WTi2SnS8 in C2/m, V_Ti⁰ defect, 36-atom cell; DFT-r2SCAN; mean outward NN displacement Δr around the defect: 0.118 Å; largest displacement of a host atom: 0.278 Å
Pt16BiSb in C2/m; DFT (LDA) (remark: doubtful: it includes the strain energy of another functional's geometry); formation energy per atom: -0.01 eV atom⁻¹
NpIrSn in P-62m; DFT-HSE06; magnetization M: 1.06 Bohr magnetons per atom
La2Rh4AgSb3 in P-4m2; r²SCAN+rVV10; electronic DOS in a window of about ±0.4 eV centered on the Fermi energy: 0.569 states/eV per atom